Computed values

| Formula | Symmetry | Case | Theory | Remark | Result |
|---|---|---|---|---|---|
| Ba₃O₁₃V₄ | C2/c, No. 15 | (100) surface | DFT-r2SCAN | - | E_surf 0.40 J/m2 |
| C₈Hf₉Hg₅ | C2/m, No. 12 | - | DFT-r2SCAN | - | elongation of the equilibrium crystal habit 1.01; flatness of the equilibrium crystal shape 8.33; area fraction of the dominant facet family in the Wulff shape 82 %; area-averaged γ of the equilibrium crystal shape (ECS) 0.62 J/m2; particle sphericity from the Wulff construction 0.47 |
| Al₇Cr₇O₄₈Sb₈SnTl | P1, No. 1 | - | r2SCAN+U | the magnetic order is undecided | maximum local magnetic moment 1.78 μ_B; volume magnetization μ_0M 0.22 T; energy change from FM to the most stable non-FM ordering 0.0 meV per magnetic atom |
| Mo₂O₉Zn₃ | P2₁/m, No. 11 | - | DFT-HSE06 | - | calculated band-gap energy 4.50 eV |